First-principles data

titanium nickel silicide Ti₃Ni₂Si₄ [C2/m, no. 12], (001) surface, 13.6 Å thin film by GGA-PBEsol => electron work function 3.91 eV
Ba2Pd4AuSn3 [P-4m2], neutral Sn vacancy (4-fold site), 40-atom cell by OFR2 => density of electronic states g(E) within roughly 0.4 eV on either side of the Fermi level 0.510 states/eV per atom
Sb3As5Te6 [Pm] by GGA-PBEsol (remark: doubtful: it relaxed to a cell whose proportions differ from the given one's by over 8%) => formation enthalpy -0.02 eV per atom
Au-Cu-Sn compound AuCu₅Sn₆ [R3̄, no. 148], As_Sn, sublattice concentration 1/12 by r²SCAN => lattice parameter a 7.213 Å, c-axis lattice parameter 15.28 Å, average distance from the dopant site to its 6 nearest neighbors 2.626 Å, change in average atomic volume -1.088 %
lithium niobate-type magnesium metatitanate, W_Mg, sublattice concentration 1/8 by DD-RSH-CAM (remark: doubtful: the result may have an error that comes from the set-up or the analysis) => maximum spin magnetic moment on a single atom 1.575 μ_B
CoNiPt2 [P-1] by HISS (remark: doubtful: it includes the strain energy of another functional's geometry) => ΔE_mix vs. C2/m NiPt and C2/m CoPt -3.773 meV atom⁻¹
calcium magnesium carbide CaMgC₃ [Pmn2₁, no. 31] by PET-MAD-S 1.6 (machine-learned potential) => formation enthalpy -0.13 eV per atom
GaSiO3 [P-31m] by MS-B86bl => conduction-band effective mass 0.39 m_0
niobium molybdenum silicide NbMo₂Si₆ [C222, no. 21], Hf_Mo, sublattice concentration 1/8 by GGA-PBEsol (remark: doubtful: the average over energy may be far from the value at the Fermi level itself, and can even change the other way) => density of electronic states g(E) within roughly 0.4 eV on either side of the Fermi level 0.294 states/eV per atom
Nb4Cu3 [Cmmm], Ta substituting for Nb (15-fold site), 1 in 16 by r²SCAN => density of electronic states g(E) within roughly 0.4 eV on either side of the Fermi level 0.841 states/eV per atom
Fe-Ni compound Fe₂Ni₇ [P3̄1m, no. 162], Vac_Fe[0], supercell of 27 atoms by HSE (remark: doubtful) => cell spin magnetic moment 34.35 μ_B
half-Heusler NiMnSb [F-43m], neutral Ni vacancy, 24-atom cell by GGA-PBEsol => mean outward NN displacement Δr around the defect -0.058 Å, maximum host-atom displacement 0.069 Å
Au-Sn-Bi compound AuSnBi [F4̄3m, no. 216], (110) surface, 7.2 Å thin film by GGA-PBEsol => surface energy per unit area 0.49 J m⁻²
tantalum niobium vanadium nitride TaNbVN₃ [P3m1, no. 156], C_N (next to 3 Nb and 3 Ta), x_C = 16.7% by PBEsol+DMFT => maximum long-time d-shell magnetic moment in the paramagnetic phase 0.090 μ_B, instantaneous d-shell moment (maximum over sites) 1.688 μ_B
SrB₂S₄ [Cc, no. 9], N_S (site 2 of 4), sublattice concentration 1/24 by GGA-PBEsol => energy of substitution 1.51 eV
CaRh3Ga2 [P6/mmm], neutral Rh vacancy, 36-atom cell, from the pure elements by r2SCAN+D3(BJ)-ATM => E_f 1.42 eV